DFT results

MACE-MPA-0+D3(BJ) (machine-learned potential) run on Lu2NbPO8 (space group P-42m) (remark: doubtful: the cell and its end members may not have kept one structure) finished: ΔH_mix relative to LuPO₄ (P4/nbm) and LuNbO₄ (P4/nbm) = 7.822 meV atom⁻¹